First-principles data

formula & symmetry & system & theory & remark & E_surf [J m-2] \\
\hline
spinel cadmium aluminate & Fd-3m, cubic & (311) surface plane & r2SCAN & may be polar & 1.5 \\
Bi2TeS2 & R-3m & (0001) surface & r2SCAN+rVV10 & - & 0.1 \\
double perovskite Sr2CaMoO6 & - & (11-3) surface plane & r2SCAN & - & 1.0 \\
MnCo3Ga4 & P4/mmm, tetragonal & (110) surface plane & r2SCAN & - & 1.4 \\
ScGaO3 & P63cm & (21-30) surface & r2SCAN & - & 1.3 \\
ThRhSi3 & I4mm & (110) surface & r2SCAN & - & 1.4 \\
Ho5SiS5 & C2/m & (20-1) surface & r2SCAN & - & 0.7 \\
Zn5Se4S & P3m1, trigonal & (11-20) surface plane & r2SCAN+rVV10 & - & 0.5 \\
Zr2GeTe & R3m, rhombohedral & (01-18) surface plane & r2SCAN & - & 1.1 \\
NaYS2 & R-3m & (10-14) surface & r2SCAN+rVV10 & - & 0.6 \\
D019 Fe3Ga & P6_3/mmc, hexagonal & (0001) surface plane & r2SCAN & - & 1.9 \\
CsPt2P2 & C2/m, monoclinic & (11-1) surface plane & r2SCAN & - & 0.4 \\
Ba8In8O19 & Cm, monoclinic & (010) surface plane & r2SCAN & - & 0.9 \\
Sr2GaSbO6 & R-3, rhombohedral & (02-21) surface plane & r2SCAN & may be polar & 1.4 \\
rock-salt manganese selenide & - & (100) surface plane & r2SCAN & - & 0.4 \\
Tl2Se & P-3m1 & (10-13) surface & r2SCAN+rVV10 & perhaps lowered by a distortion & 0.3 \\
Tb2Mg & I4/mmm, tetragonal & (107) surface plane & r2SCAN & - & 1.0 \\
K2Cd3SnP4 & Cm, monoclinic & (100) surface plane & r2SCAN & - & 0.4 \\
BaPbHf2O6 & R3, rhombohedral & (02-21) surface plane & r2SCAN & - & 1.3 \\
Ag2MnGeTe4 & I-42m, tetragonal & (116) surface plane & r2SCAN & perhaps lowered by a distortion & 0.3 \\
cadmium germanium nitride & Pna2_1, orthorhombic & (210) surface plane & r2SCAN+rVV10 & - & 1.8 \\
Ac2Be2O5 & C2/c, monoclinic & (112) surface plane & r2SCAN & may be polar & 1.2 \\
Li4Ti2O5 & Cmmm, orthorhombic & (001) surface plane & r2SCAN & - & 0.9 \\
AgO & P21/c & (11-1) surface & r2SCAN & - & 0.9 \\